First-principles data

A Sb-on-Al substitution (Sb_Al) in Ti₂AlN in P6₃/mmc was studied in RPBE on r2SCAN geometries (remark: not checked against measurements), where its solution energy of Sb relative to bulk Sb and bulk Al equals 0.16 eV.

substitutional lithium on an titanium site in a-Ru₅₀Ti₅₀ (mean over sites) was studied in RPBE on r2SCAN geometries (remark: not checked against measurements; a learned potential made the glass; only 1 site gave a value; sites were chosen for an easy hop of the host's atom), where its solute–vacancy binding energy for an adjacent Ti vacancy (positive = attraction) equals -0.08 eV and its hopping barrier to a neighbouring vacant Ti site equals 0.54 eV.

Within transition-state theory on PBEsol, a single Al adatom at an A step (with a square microfacet) of Ti(0001) (remark: the same calculation in r2SCAN+rVV10 missed its lab check on barriers) is found to have a Γ_edge per path for hops along the step foot at 25 °C of 3.9e+06 s⁻¹, a Γ_edge per path for hops along the step foot at 100 °C of 6.4e+07 s⁻¹, a Γ_edge per path for hops along the step foot at 250 °C of 1.6e+09 s⁻¹ and a Γ_edge per path for hops along the step foot at 400 °C of 9.3e+09 s⁻¹.

Within LAK ΔSCF on r2SCAN geometries, an O atom (of a hydroxyl; neighbours Zn at 1.91 Å (which has 4 O), Ga at 2.03 Å (5 O); H at 0.974 Å; 0.97 Å from the defect) at interstitial H (charge +1; as a hydroxyl; nearest metals Zn at 2.4 Å, Zn at 2.5 Å, Ga at 2.6 Å, Zn at 2.7 Å and Ga at 3.0 Å) in amorphous Ga-Zn oxide (Ga:Zn = 2:1) (remark: a learned potential made the glass; includes a lasting rearrangement of the glass; without the cell's charged background, about 0.2 eV higher per unit of positive charge) is found to have a XPS chemical shift ΔEb of the O 1s level relative to its mean in the defect-free film of 1.06 eV.

Within ωB97M-V/SMD//B3LYP-D4, Si-Br bond scission by HF in the halogen-etched Si model cluster Si(SiH₃)₃-Br in water (1 further explicit water, etchant at 1 mol/L, associative path) (remark: this method missed its lab check) is found to have a Gibbs free energy barrier at 25 °C (largest rise from the reactants or any preceding minimum) of 35.0 kJ/mol, a common logarithm of the transition-state theory (TST) rate per bond per second in 1 molar etchant at 25 °C of 6.7 and a log_10 of the second-order transition-state theory rate constant per bond in M⁻¹ s⁻¹ (25 °C, dilute limit) of 6.7.

a 5-atom Zn cluster on a free monolayer of MoS2, with one top S in 16 missing (unreacted with the surface) was studied in PBEsol (remark: the same calculation in r2SCAN+rVV10 missed its lab check; the flat form isn't level), where its heaped or upright minus flat-lying energy difference equals -0.47 eV.

A Sc-on-Au substitution (Sc_Au) in gold dialuminide in Fm3̄m (rich limits set by the pure elements or spontaneous vacancies, ignoring other compounds) was studied in r²SCAN (remark: not checked against measurements), where its heat of solution of bulk scandium at the Au-rich limit equals 3.10 eV and its heat of solution of bulk scandium at the Al-rich limit equals 1.64 eV.

the dissociation of Hf(N(CH₃)₂)2(Cp)* into Hf(N(CH₃)₂)(Cp)* and N(CH₃)₂* on Hf/N-terminated HfN(100) was studied in optB88-vdW//rev-vdW-DF2 (remark: this method puts whole depositions too far uphill), where its energy change of the surface reaction, each species adsorbed on its own equals 0.05 eV.

a bilayer of α-In2Se3-type Al2Se3 (fourfold side up) on α-In2Se3-type Al2Se3 (fourfold side down) in AbBcA BcAaB stacking (sites lettered from the bottom, anions in capitals) was studied in rev-vdW-DF2 with spin-orbit coupling (remark: not checked against measurements), where its zone-center VBM energy with the top-side vacuum level set to zero equals -4.818 eV, its layer-resolved VBM weight (layer 1, numbered bottom to top) equals 50 %, its layer-resolved VBM weight (layer 2, numbered bottom to top) equals 50 %, its CBM energy at the M point referenced to the top-surface vacuum level equals -3.287 eV, its fraction of the CBM state localized on layer 1 from the bottom equals 50 % and its fraction of the CBM state localized on layer 2 from the bottom equals 50 %.

Within r2SCAN with semicore states, a Zn atom (bonded to 4 O at 1.91 to 2.05 Å) in amorphous GaZnO_x (Ga/Zn = 1/1) (defect-free, quenched sample 7) (remark: such values missed their lab check; a learned potential made the glass) is found to have a ⁶⁷Zn quadrupolar coupling constant C_Q of 17.4 MHz.

The Zr–Ti complex (Zr_Al–Ti_Al) in 2H-aluminium nitride (charge 0, spin 1, about Cs symmetry) was studied in DD-PBE0 on HSE06 geometries (remark: the ground state is unsure), where its total spin population on the Al atoms equals 0.19 electrons, its total spin population on the N atoms equals 0.32 electrons, its total spin population on the Ti atoms equals 1.09 electrons and its total spin population on the Zr atoms equals 0.40 electrons.

Within r2SCAN+rVV10, the W monomer on Cu(100) with a quarter of the first-layer atoms replaced by Mg (remark: functionals disagree on its spin; the added element's arrangement is assumed) is found to have a shortest distance to an Cu atom at the transition state of the lowest-barrier hop of 2.39 angstrom, a height above the topmost atom of the clean surface at the saddle point of the lowest-barrier hop of 1.70 angstrom, a Bader charge in the transition state (TS) of the easiest hop of -0.35 e and a Hirshfeld spin moment (absolute value) of the diffusing adatom at the top of the lowest hopping barrier of 4.11 Bohr magnetons.

A Ti-on-Zr substitution (Ti_Zr) in zirconium disilicide in Cmcm was studied in r²SCAN, where its Bader charge on Ti equals 1.32 e, its atomic magnetic moment of titanium equals 0 Bohr magnetons, its relaxation volume ΔV_rel equals -6.5 Å^3 and its nearest Ti–Si separation equals 2.67 angstrom.

The H–La complex (Hᵢ–La_Hf) in monoclinic hafnium(IV) oxide (charge -2, C1 symmetry, local vibrational mode: the 2nd highest of 3) was studied in RPBE at r2SCAN's lattice, where its harmonic mode frequency ω (96-site supercell, Brillouin zone sampled at one point) equals 1237 cm⁻¹.

Within r2SCAN on HSE06 geometries, the F–Sc complex (Fᵢ–Sc_Si) in 4H-carborundum (4H polytype, charge +1, spin 1/2, on the quasi-cubic site of Si, about Cs symmetry) is found to have a total spin population on the C atoms of 0.86 electrons, a total spin population on the F atoms of 0.02 electrons, a total spin population on the Sc atoms of 0.09 electrons and a total spin population on the Si atoms of 0.03 electrons.

Within r2SCAN + spin-orbit coupling + Boltzmann transport, Pd₃Be in Cmcm (remark: the same calculation in r2SCAN missed its lab check) is found to have an electron-phonon resistivity at 295 K along [100] of 3.86 uOhm cm, an electrical resistivity due to phonon scattering at 295 K, current along b of 5.95 uOhm cm, a c-axis phonon-limited resistivity at 295 K of 8.11 uOhm cm and a direction-averaged phonon-limited resistivity at 295 K of 5.45 uOhm cm.